InLaNi(10-10) slab [P-62m, no. 189], 12.8 Å film by DFT (r2SCAN) => mean nearest-neighbour distance 2.798 Å, vertical distance between the film's topmost and bottommost nuclei 11.49 Å, shortest interatomic distance 2.670 Å
Mo2VSe5Te [Cm], sheet, 1 layer by r2SCAN+D3(BJ) => mean nearest-neighbour distance 2.526 Å, vertical distance between the top and bottom atoms 3.540 Å, a-axis length 3.346 Å, b-axis length 17.43 Å
InSn3(100) slab [I4/mmm, no. 139], 7.0 Å film by DFT (PBEsol) => mean nearest-neighbour distance 3.236 Å, vertical distance between the film's topmost and bottommost nuclei 4.864 Å, shortest interatomic distance 3.197 Å
FeGeRuTi(110) slab [F-43m, no. 216], 6.2 Å film by DFT (r2SCAN) (remark: doubtful) => mean nearest-neighbour distance 2.507 Å, vertical distance between the film's topmost and bottommost nuclei 4.434 Å, shortest interatomic distance 2.475 Å
AuCu2Zn [Pmmm], (110) surface, 17.4 Å film by DFT (r2SCAN) => mean nearest-neighbour distance 2.588 Å, vertical distance between the film's topmost and bottommost nuclei 15.55 Å, shortest interatomic distance 2.553 Å
NiTaTi2(110) slab [P4/mmm, no. 123], 4.2 Å film by DFT (r2SCAN) => mean nearest-neighbour distance 2.450 Å, vertical distance between the film's topmost and bottommost nuclei 2.075 Å, shortest interatomic distance 2.379 Å
La3N6Ta2(101) slab [I4/mmm, no. 139], 4.0 Å film by DFT (r2SCAN) => mean nearest-neighbour distance 2.077 Å, vertical distance between the film's topmost and bottommost nuclei 3.297 Å, shortest interatomic distance 1.881 Å
cubic potassium hexabromoiridate(111) slab, 5.9 Å film by DFT (r2SCAN) => mean nearest-neighbour distance 2.684 Å, vertical distance between the film's topmost and bottommost nuclei 2.886 Å, shortest interatomic distance 2.484 Å